Computed values

According to r²SCAN+D4, the (0001) face of rhombohedral Sc3C2 (R-3m, No. 166) has a work function Φ of 3.8 eV.
According to r2SCAN, the (310) face of tetragonal Nb4Fe4Si7 (I4/mmm, No. 139) has a work function Φ of 4.5 eV.
According to PBEsol, the (101) face of orthorhombic PtGe2 (Pnnm, No. 58) has a work function Φ of 4.7 eV.
According to r2SCAN, the (010) face of orthorhombic ZrAu4 (Pnma, No. 62) has a work function Φ of 4.7 eV.
According to r²SCAN+rVV10, the (203) face of orthorhombic Sc3InS (Pnma, No. 62) has a work function Φ of 3.5 eV.
At the r²SCAN+D3 level, the (001) surface of Nb3Te2 (I4/mmm) shows a work function Φ of 3.9 eV.
At the r2SCAN level, the (110) face of monoclinic IrB2 (C2/m, No. 12) shows a work function Φ of 4.5 eV.
According to PBEsol, the (101) face of orthorhombic Pt3Si (Pnma, No. 62) has a work function Φ of 5.5 eV.
At the r2SCAN level, the (001) face of tetragonal YAgSb2 (P4/nmm, No. 129) shows a work function Φ of 4.8 eV.
According to r2SCAN, the (110) face of orthorhombic HfWRe (Imma, No. 74) has a work function Φ of 4.1 eV.
According to r2SCAN, the (10-12) surface of LaCuSn (P63/mmc) has a work function Φ of 3.2 eV.
According to r2SCAN, the (100) surface of Sc6GeS3 (P21/m) has a work function Φ of 2.9 eV.
According to r2SCAN, the (111) surface of Co5Ir2 (C2/m) has a work function Φ of 4.8 eV.
At the r2SCAN level, the (101) face of orthorhombic HfRhGa (Pnma, No. 62) shows a work function Φ of 4.5 eV.
At the r2SCAN level, the (100) face of tetragonal ScPd2In4 (P4/mmm, No. 123) shows a work function Φ of 4.0 eV.
According to r2SCAN, the (113) face of tetragonal Pd5InP (P4/mmm, No. 123) has a work function Φ of 4.6 eV.
According to PBEsol, the (001) face of tetragonal Hf4NbN5 (I4/m, No. 87) has a work function Φ of 2.5 eV.
At the r2SCAN level, the (211) surface of V6GeSi (Pm-3) shows a work function Φ of 4.0 eV.
At the r2SCAN level, the (10-11) face of hexagonal Nb5Si3N (P6_3/mcm, No. 193) shows a work function Φ of 3.9 eV.
At the r2SCAN level, the (110) surface of NbSe4 (P4/mcc) shows a work function Φ of 4.2 eV.
At the r2SCAN level, the (110) face of cubic ZrVTc2 (Fm-3m, No. 225) shows a work function Φ of 4.3 eV.
According to r2SCAN, the (150) surface of YFeSi2 (Cmcm) has a work function Φ of 4.0 eV.
At the r2SCAN level, the (21-31) surface of SrPd2Ag3 (P6/mmm) shows a work function Φ of 3.8 eV.
At the PBEsol level, the (110) face of inverse Heusler Fe2CoSi shows a work function Φ of 5.0 eV.